First-principles data

product complex of the gas-phase reaction Hf(N(CH3)2)4 + Si(OH)(NH2)3 → Hf(OSi(NH2)3)(N(CH3)2)3 + HN(CH3)2, singlet; second reactant: a molecular model of a silanol on nitride; surface modeled: silicon nitride
functional: PW6B95-D3(BJ)//ωB97X-D3(BJ)
remark: not checked against measurements
enthalpy relative to the separated reactants at 298 K: -176.5 kJ mol⁻¹

encounter complex in the gas-phase protolytic reaction of TaI5 with N2H4 yielding Ta(NH2NH)I4 and HI, spin multiplicity 1
functional: PW6B95-D3(BJ)//ωB97X-D3(BJ)
remark: not checked against measurements
enthalpy relative to the separated reactants at 298 K: -112.9 kJ mol⁻¹

an intermediate of the gas-phase oxidative addition MoCp(CO)(NO) + CH4 → MoH(CH3)Cp(CO)(NO), singlet, with both the old and the new bonds
functional: PBE0-D3(BJ)//ωB97X-D3(BJ) (ωB97X-V for some structures)
remark: not checked against measurements
enthalpy relative to the separated reactants at 298 K: -48.9 kJ mol⁻¹

the reactant complex of the gas-phase reaction HF + cyclo[OSiH2OSiH2] → HOSiH2OSiH2F, singlet; second reactant: a molecular model of a siloxane ring of two Si; surface modeled: silica
functional: PW6B95-D3(BJ)//ωB97X-D3(BJ)
remark: not checked against measurements
enthalpy relative to the separated reactants at 298 K: -29.1 kJ mol⁻¹

intermediate in the gas-phase exchange of ligands between IrF6 and Zn(C2H5)2 to give Ir(C2H5)F5 and Zn(C2H5)F, quartet, whose only reacting bonds are the old Ir-F and the new Zn-F
functional: PW6B95-D3(BJ)//ωB97X-D3(BJ)
remark: not checked against measurements; strong spin-orbit coupling is left out
enthalpy relative to the separated reactants at 298 K: -186.8 kJ mol⁻¹

encounter complex in the gas-phase protolytic reaction of NbCl5 with N2H4 yielding Nb(NH2NH)Cl4 and HCl, spin multiplicity 1
functional: PW6B95-D3(BJ)//ωB97X-D3(BJ)
remark: not checked against measurements
enthalpy relative to the separated reactants at 298 K: -113.6 kJ mol⁻¹

initial complex of PtCl2(CO)2 with AlI3 on the gas-phase ligand-exchange pathway to PtClI(CO)2 + AlClI2, spin multiplicity 1
functional: PBE0-D3(BJ)//ωB97X-D3(BJ)
remark: not checked against measurements
enthalpy relative to the separated reactants at 298 K: -79.0 kJ mol⁻¹

the reactant complex of the gas-phase ligand exchange WOF4 + Zn(C2H5)2 → WO(C2H5)F3 + Zn(C2H5)F, singlet
functional: r2SCAN-D4//ωB97X-D3(BJ)
remark: not checked against measurements
enthalpy relative to the separated reactants at 298 K: -30.2 kJ mol⁻¹

MoO2Cl···SiH3Cl product complex formed by gas-phase abstraction from MoO2Cl2 by SiH3, doublet spin state
functional: PBE0-D3(BJ)//ωB97X-D3(BJ)
remark: not checked against measurements
enthalpy relative to the separated reactants at 298 K: -90.4 kJ mol⁻¹

post-reaction complex for the gas-phase silyl transfer TaF5 + SiHCl3 → Ta(SiCl3)F4 + HF, spin multiplicity 1
functional: PW6B95-D3(BJ)//ωB97X-D3(BJ)
remark: not checked against measurements
enthalpy relative to the separated reactants at 298 K: 126.9 kJ mol⁻¹

the reactant complex of the gas-phase reaction NH3 + cyclo[OSiH2OSiH2] → NH2SiH2OSiH2OH, singlet; second reactant: a molecular model of a siloxane ring of two Si; surface modeled: silica
functional: r2SCAN-D4//ωB97X-D3(BJ)
remark: not checked against measurements
enthalpy relative to the separated reactants at 298 K: -43.9 kJ mol⁻¹

reactant complex of the gas-phase protolysis Ir(C2H4)2Cp + HCOOH → Ir(C2H4)2(HCOO) + CpH, spin multiplicity 1
functional: PW6B95-D3(BJ)//ωB97X-D3(BJ)
remark: not checked against measurements
enthalpy relative to the separated reactants at 298 K: -37.5 kJ mol⁻¹

encounter complex in the gas-phase protolytic reaction of HfI4 with CH3OH yielding Hf(CH3O)I3 and HI, spin multiplicity 1
functional: PBE0-D3(BJ)//ωB97X-D3(BJ)
remark: not checked against measurements
enthalpy relative to the separated reactants at 298 K: -70.3 kJ mol⁻¹

intermediate in the gas-phase exchange of ligands between ZnCl2 and BH3 to give ZnHCl and BH2Cl, in the singlet state, with the new bonds and those yet to be cleaved
functional: ωB97M-V//ωB97X-D3(BJ)
remark: not checked against measurements
enthalpy relative to the separated reactants at 298 K: -57.5 kJ mol⁻¹

intermediate of the gas-phase ligand exchange Ru(EtCp)(dmpd) + AlH3 → RuH(EtCp) + AlH2(dmpd), singlet, with both the old and the new bonds; dmpd: 2,4-dimethylpentadienyl
functional: PBE0-D3(BJ)//ωB97X-D3(BJ)
remark: not checked against measurements
enthalpy relative to the separated reactants at 298 K: -126.8 kJ mol⁻¹

intermediate in the gas-phase exchange of ligands between SiBr4 and AlH(CH3)2 to give SiHBr3 and Al(CH3)2Br, in the singlet state, with the new bonds and those yet to be cleaved
functional: PW6B95-D3(BJ)//ωB97X-D3(BJ)
remark: not checked against measurements
enthalpy relative to the separated reactants at 298 K: -22.7 kJ mol⁻¹

product complex for the gas-phase ligand-exchange reaction Al(CH3)2Cl + SiH2Cl2 → Al(CH3)Cl2 + SiH2ClCH3, spin multiplicity 1
functional: PBE0-D3(BJ)//ωB97X-D3(BJ)
remark: not checked against measurements
enthalpy relative to the separated reactants at 298 K: -119.5 kJ mol⁻¹

reactant complex of the gas-phase oxidative addition Ir(acac)(CO) + H2 → IrH2(acac)(CO), singlet; acac: acetylacetonate
functional: r2SCAN-D4//ωB97X-D3(BJ)
remark: not checked against measurements
enthalpy relative to the separated reactants at 298 K: -1.2 kJ mol⁻¹

precursor complex for the gas-phase InF3 + SiCl2 → In(SiCl2F)F2 insertion, spin multiplicity 1
functional: PBE0-D3(BJ)//ωB97X-D3(BJ)
remark: not checked against measurements
enthalpy relative to the separated reactants at 298 K: -156.5 kJ mol⁻¹

reactant complex of the gas-phase ligand exchange Al(CH3CH(CH3)O)(CH3)2 + SiH2Cl2 → Al(CH3)2Cl + SiH2ClOCH(CH3)2, spin multiplicity 1
functional: PW6B95-D3(BJ)//ωB97X-D3(BJ)
remark: not checked against measurements
enthalpy relative to the separated reactants at 298 K: -56.4 kJ mol⁻¹

reactant complex for gas-phase oxidative addition of SiH2Cl2 to CuI to give CuH(SiHCl2)I, spin multiplicity 1
functional: PW6B95-D3(BJ)//ωB97X-D3(BJ)
remark: not checked against measurements
enthalpy relative to the separated reactants at 298 K: -73.2 kJ mol⁻¹

intermediate of the gas-phase ligand exchange Ir(acac)(CO)2 + SiH(CH3)3 → IrH(CO)2 + Si(CH3)3(OC(CH3)(CHC(CH3)(O))), singlet, whose only reacting bonds are the old Ir-O and the new Ir-H; acac: acetylacetonate
functional: ωB97M-V//ωB97X-D3(BJ)
remark: not checked against measurements
enthalpy relative to the separated reactants at 298 K: -40.7 kJ mol⁻¹

reactant complex for gas-phase oxidative addition of SiH2Cl2 to RhCl(PF3)2 to give Rh(SiH2Cl)Cl2(PF3)2, spin multiplicity 1
functional: ωB97M-V//ωB97X-D3(BJ)
remark: not checked against measurements
enthalpy relative to the separated reactants at 298 K: -75.5 kJ mol⁻¹

reactant complex (RC) for gas-phase formation of MoH(OSi(OSiH3)3)(CO)5 from Mo(CO)5 and Si(OH)(OSiH3)3, singlet; second reactant: a molecular model of a lone silanol; surface modeled: silica
functional: PBE0-D3(BJ)//ωB97X-D3(BJ)
remark: not checked against measurements
enthalpy relative to the separated reactants at 298 K: -91.9 kJ mol⁻¹